[PBEsol+SOC] CdRhTe in F-43m: electronic density of states near the Fermi level (within about 0.2 eV) = 0.545 states/eV per atom
[r2SCAN] Co3Ni2PtW2 in Pmm2: electronic density of states near the Fermi level (within about 0.2 eV) = 0.729 states/eV per atom
[HSE06] Nb2Re7 in P-3m1: electronic density of states near the Fermi level (within about 0.2 eV) = 0.590 states/eV per atom
[PBEsol] Ag5Pt3 in P4/mmm (remark: doubtful): electronic density of states near the Fermi level (within about 0.2 eV) = 0.720 states/eV per atom